First-principles data

α-quartz SiO2 in P3221, C on O's site next to Ge on Si's site, in its lowest form at each charge
functional: DD-r2SCAN
remark: not checked against measurements
lowest eigenvalue of the elastic dipole tensor in charge state -2, with the Fermi level at the VBM (positive for lattice expansion): -2.6 eV
elastic dipole tensor, middle principal component, q = -2, EF at VBM, positive if the defect expands the lattice: 2.2 eV
largest eigenvalue of the defect force-dipole tensor at charge -2, with the Fermi level at the valence band edge (positive when the defect expands the lattice): 7.1 eV

monoclinic HfO2 in P21/c, C on O's site next to Lu on Hf's site, in its lowest form at each charge
functional: HSE
remark: the supercell may bias an open shell's anisotropy; not checked against measurements
lowest eigenvalue of the elastic dipole tensor in charge state +2, with the Fermi level at the VBM (positive for lattice expansion): -1.9 eV
elastic dipole tensor, middle principal component, q = +2, EF at VBM, positive if the defect expands the lattice: 8.4 eV
largest eigenvalue of the defect force-dipole tensor at charge +2, with the Fermi level at the valence band edge (positive when the defect expands the lattice): 10.6 eV

α-Al2O3 in R-3c, C on O's site next to Ca on Al's site, in its lowest form at each charge
functional: r²SCAN
remark: not checked against measurements
lowest eigenvalue of the elastic dipole tensor in charge state +1, with the Fermi level at the VBM (positive for lattice expansion): 20.6 eV
elastic dipole tensor, middle principal component, q = +1, EF at VBM, positive if the defect expands the lattice: 25.5 eV
largest eigenvalue of the defect force-dipole tensor at charge +1, with the Fermi level at the valence band edge (positive when the defect expands the lattice): 41.6 eV

wurtzite GaN in P63mc, Be on Ga's site next to O on N's site, in its lowest form at each charge
functional: HSE
remark: not checked against measurements
lowest eigenvalue of the elastic dipole tensor in charge state 0 (positive for lattice expansion): -9.5 eV
median of the three elastic dipole tensor eigenvalues for the defect with charge 0 (positive when the crystal tends to expand): -9.5 eV
largest eigenvalue of the defect force-dipole tensor at charge 0 (positive when the defect expands the lattice): -3.0 eV

rocksalt MgO, complex of N incorporated on the O sublattice and N incorporated on the O sublattice (NO–NO), minimum-energy configuration at every charge state
functional: HSE
remark: the supercell may bias an open shell's anisotropy; not checked against measurements
lowest eigenvalue of the elastic dipole tensor in charge state -1, with the Fermi level at the VBM (positive for lattice expansion): 2.5 eV
elastic dipole tensor, middle principal component, q = -1, EF at VBM, positive if the defect expands the lattice: 8.5 eV
largest eigenvalue of the defect force-dipole tensor at charge -1, with the Fermi level at the valence band edge (positive when the defect expands the lattice): 11.1 eV

BN in F4̄3m, #216, interstitial Fe (Feᵢ), ground-state configuration along the migration path
functional: GGA-PBEsol
remark: a rival form or path lies close; not checked against measurements
lowest eigenvalue of the elastic dipole tensor in charge state 0 (positive for lattice expansion): 24.1 eV
median of the three elastic dipole tensor eigenvalues for the defect with charge 0 (positive when the crystal tends to expand): 45.7 eV
largest eigenvalue of the defect force-dipole tensor at charge 0 (positive when the defect expands the lattice): 45.7 eV

4H-SiC, complex of a native C interstitial and vanadium incorporated on the Si sublattice, minimum-energy configuration at every charge state
functional: HSE
remark: the spin is unsure; not checked against measurements
lowest eigenvalue of the elastic dipole tensor in charge state +1, with the Fermi level at the VBM (positive for lattice expansion): 17.1 eV
elastic dipole tensor, middle principal component, q = +1, EF at VBM, positive if the defect expands the lattice: 17.1 eV
largest eigenvalue of the defect force-dipole tensor at charge +1, with the Fermi level at the valence band edge (positive when the defect expands the lattice): 19.5 eV

monoclinic ZrO₂ in P2₁/c, #14, complex of Ti incorporated on the Zr sublattice and Si incorporated on the Zr sublattice (TiZr–SiZr), minimum-energy configuration at every charge state
functional: DD-r2SCAN
remark: the supercell may bias an open shell's anisotropy; not checked against measurements
lowest eigenvalue of the elastic dipole tensor in charge state -1, with the Fermi level at the VBM (positive for lattice expansion): -10.5 eV
elastic dipole tensor, middle principal component, q = -1, EF at VBM, positive if the defect expands the lattice: -1.0 eV
largest eigenvalue of the defect force-dipole tensor at charge -1, with the Fermi level at the valence band edge (positive when the defect expands the lattice): 6.3 eV

rocksalt TaC, Ni incorporated on the Ta sublattice (NiTa)
functional: GGA-PBEsol
remark: not checked against measurements
lowest eigenvalue of the elastic dipole tensor (positive for lattice expansion): -2.7 eV
intermediate eigenvalue of the elastic dipole tensor (positive for lattice expansion): -2.7 eV
P1 (elastic dipole principal values ordered P1 ≥ P2 ≥ P3, positive for dilatation of the crystal): 1.2 eV

zincblende GaAs, complex of Si incorporated on the As sublattice and Si incorporated on the As sublattice (SiAs–SiAs), minimum-energy configuration at every charge state
functional: r²SCAN
lowest eigenvalue of the elastic dipole tensor in charge state 0 (positive for lattice expansion): -9.2 eV
median of the three elastic dipole tensor eigenvalues for the defect with charge 0 (positive when the crystal tends to expand): 2.1 eV
largest eigenvalue of the defect force-dipole tensor at charge 0 (positive when the defect expands the lattice): 4.2 eV

beta-Ga2O3 in C2/m, S on O's site next to Zn on Ga's site, in its lowest form at each charge
functional: HSE
remark: not checked against measurements
lowest eigenvalue of the elastic dipole tensor in charge state +1, with the Fermi level at the VBM (positive for lattice expansion): 6.4 eV
elastic dipole tensor, middle principal component, q = +1, EF at VBM, positive if the defect expands the lattice: 17.8 eV
largest eigenvalue of the defect force-dipole tensor at charge +1, with the Fermi level at the valence band edge (positive when the defect expands the lattice): 21.5 eV

rocksalt ZrN, complex of a Zr-site vacancy and Pt incorporated on the Zr sublattice (VZr–PtZr), ground-state configuration along the migration path
functional: RPBE
remark: not checked against measurements
lowest eigenvalue of the elastic dipole tensor (positive for lattice expansion): 5.1 eV
intermediate eigenvalue of the elastic dipole tensor (positive for lattice expansion): 5.2 eV
P1 (elastic dipole principal values ordered P1 ≥ P2 ≥ P3, positive for dilatation of the crystal): 5.2 eV

tetragonal GeO₂, complex of an O-site vacancy and Ga incorporated on the Ge sublattice (VO–GaGe), minimum-energy configuration at every charge state
functional: r²SCAN
remark: not checked against measurements
lowest eigenvalue of the elastic dipole tensor in charge state +1, with the Fermi level at the VBM (positive for lattice expansion): -0.8 eV
elastic dipole tensor, middle principal component, q = +1, EF at VBM, positive if the defect expands the lattice: 7.9 eV
largest eigenvalue of the defect force-dipole tensor at charge +1, with the Fermi level at the valence band edge (positive when the defect expands the lattice): 11.6 eV

Cu2O in Pn-3m, interstitial Ni, in the lowest form on its migration path
functional: DD-r2SCAN
remark: a rival form or path lies close; not checked against measurements
lowest eigenvalue of the elastic dipole tensor in charge state 0 (positive for lattice expansion): 0.3 eV
median of the three elastic dipole tensor eigenvalues for the defect with charge 0 (positive when the crystal tends to expand): 2.6 eV
largest eigenvalue of the defect force-dipole tensor at charge 0 (positive when the defect expands the lattice): 6.3 eV

rutile SnO2 in P42/mnm, Ta on Sn's site next to Zn on Sn's site, in its lowest form at each charge
functional: HSEsol
remark: the supercell may bias an open shell's anisotropy; not checked against measurements
lowest eigenvalue of the elastic dipole tensor in charge state +1, with the Fermi level at the VBM (positive for lattice expansion): -1.2 eV
elastic dipole tensor, middle principal component, q = +1, EF at VBM, positive if the defect expands the lattice: -0.4 eV
largest eigenvalue of the defect force-dipole tensor at charge +1, with the Fermi level at the valence band edge (positive when the defect expands the lattice): 3.0 eV

cubic In₂O₃, complex of Ga incorporated on the In sublattice and C incorporated on the O sublattice (GaIn–CO), minimum-energy configuration at every charge state
functional: HSE
remark: not checked against measurements
lowest eigenvalue of the elastic dipole tensor in charge state +2, with the Fermi level at the VBM (positive for lattice expansion): 5.4 eV
elastic dipole tensor, middle principal component, q = +2, EF at VBM, positive if the defect expands the lattice: 11.9 eV
largest eigenvalue of the defect force-dipole tensor at charge +2, with the Fermi level at the valence band edge (positive when the defect expands the lattice): 21.9 eV

wurtzite AlN, complex of Zr incorporated on the Al sublattice and S incorporated on the N sublattice (ZrAl–SN), minimum-energy configuration at every charge state
functional: r²SCAN
remark: not checked against measurements
lowest eigenvalue of the elastic dipole tensor in charge state +1, with the Fermi level at the VBM (positive for lattice expansion): 26.6 eV
elastic dipole tensor, middle principal component, q = +1, EF at VBM, positive if the defect expands the lattice: 29.0 eV
largest eigenvalue of the defect force-dipole tensor at charge +1, with the Fermi level at the valence band edge (positive when the defect expands the lattice): 30.0 eV

zincblende ZnSe in F4̄3m, #216, complex of a Se-site vacancy and a Se-site vacancy (VSe–VSe), minimum-energy configuration at every charge state
functional: HSE
remark: not checked against measurements
lowest eigenvalue of the elastic dipole tensor in charge state 0 (positive for lattice expansion): -10.9 eV
median of the three elastic dipole tensor eigenvalues for the defect with charge 0 (positive when the crystal tends to expand): -7.6 eV
largest eigenvalue of the defect force-dipole tensor at charge 0 (positive when the defect expands the lattice): -4.3 eV

cubic ZnS, complex of a Zn-site vacancy and Sn incorporated on the Zn sublattice (VZn–SnZn), ground-state configuration along the migration path
functional: r²SCAN
remark: a rival form or path lies close; not checked against measurements
lowest eigenvalue of the elastic dipole tensor in charge state 0 (positive for lattice expansion): 1.4 eV
median of the three elastic dipole tensor eigenvalues for the defect with charge 0 (positive when the crystal tends to expand): 1.7 eV
largest eigenvalue of the defect force-dipole tensor at charge 0 (positive when the defect expands the lattice): 1.9 eV

diamond cubic Si, complex of a substitutional C atom and a substitutional Au atom (CSi–AuSi), minimum-energy configuration at every charge state
functional: DD-r2SCAN
lowest eigenvalue of the elastic dipole tensor in charge state 0 (positive for lattice expansion): -22.7 eV
median of the three elastic dipole tensor eigenvalues for the defect with charge 0 (positive when the crystal tends to expand): -15.1 eV
largest eigenvalue of the defect force-dipole tensor at charge 0 (positive when the defect expands the lattice): -2.6 eV

α-Ge, complex of a Ge vacancy and a substitutional Sb atom (VGe–SbGe), minimum-energy configuration at every charge state
functional: DD-r2SCAN
lowest eigenvalue of the elastic dipole tensor in charge state 0 (positive for lattice expansion): -12.1 eV
median of the three elastic dipole tensor eigenvalues for the defect with charge 0 (positive when the crystal tends to expand): -1.9 eV
largest eigenvalue of the defect force-dipole tensor at charge 0 (positive when the defect expands the lattice): 3.0 eV

cubic BAs in F4̄3m, #216, interstitial Sb (Sbᵢ), ground-state configuration along the migration path
functional: r²SCAN
remark: not checked against measurements
lowest eigenvalue of the elastic dipole tensor in charge state +1, with the Fermi level at the VBM (positive for lattice expansion): 25.3 eV
elastic dipole tensor, middle principal component, q = +1, EF at VBM, positive if the defect expands the lattice: 30.5 eV
largest eigenvalue of the defect force-dipole tensor at charge +1, with the Fermi level at the valence band edge (positive when the defect expands the lattice): 49.7 eV

zincblende InP in F4̄3m, #216, complex of C incorporated on the P sublattice and C incorporated on the P sublattice (CP–CP), minimum-energy configuration at every charge state
functional: HSE
remark: the pair may not be bound
lowest eigenvalue of the elastic dipole tensor in charge state -2, with the Fermi level at the VBM (positive for lattice expansion): -19.8 eV
elastic dipole tensor, middle principal component, q = -2, EF at VBM, positive if the defect expands the lattice: -18.2 eV
largest eigenvalue of the defect force-dipole tensor at charge -2, with the Fermi level at the valence band edge (positive when the defect expands the lattice): -18.2 eV

ZrSiO₄ in I4₁/amd, #141, complex of P incorporated on the Si sublattice and P incorporated on the Si sublattice (PSi–PSi), minimum-energy configuration at every charge state
functional: HSE
remark: the pair may not be bound; not checked against measurements
lowest eigenvalue of the elastic dipole tensor in charge state -2, with the Fermi level at the VBM (positive for lattice expansion): 11.3 eV
elastic dipole tensor, middle principal component, q = -2, EF at VBM, positive if the defect expands the lattice: 12.8 eV
largest eigenvalue of the defect force-dipole tensor at charge -2, with the Fermi level at the valence band edge (positive when the defect expands the lattice): 28.1 eV